DFT results

Crystal & Symmetry & System & Functional & Remark & Result \\
\hline
trirutile Bi$_{2}$MgO$_{6}$ & - & (100) face, 7.3 Å film & MACE-MPA-0+D3(BJ) (machine-learned potential) & - & surface energy 1.01 J/m2 \\
Bi2Te3 & R-3m & neutral Li interstitial, under +1% of biaxial strain in the (0001) plane, 35-atom cell, Bi-rich & PBE+D3(BJ) & doubtful & defect formation energy -0.90 eV \\
GaInSeTe & Cm & two-dimensional crystal, 3 layers & HSE06@PBE & - & theoretical band gap 1.18 eV \\
GaGdO$_{3}$ & C2/m & - & SevenNet-0 (machine-learned potential) & - & energy of formation -2.70 eV/atom \\